1. CNH adsorbed on the Al-terminated (110) surface of γ-TiAl: rev-vdW-DF2 shortest bond from adsorbate C to surface Ti 2.00 Å, shortest bond from adsorbate C to surface Al 2.06 Å, shortest bond from adsorbate N to surface Al 1.90 Å, shortest bond from adsorbate N to surface Ti 2.42 Å, C-N bond length within the adsorbate 1.37 Å, N-H bond length within the adsorbate 1.02 Å